Calculated properties

* Pb₄Ru₄O₁₃ (I-4m2, No. 119), neutral vacancy on the Pb sublattice (VPb), 42-atom host supercell: PBE density of states within about 0.4 eV of the Fermi level 0.546 states/eV per atom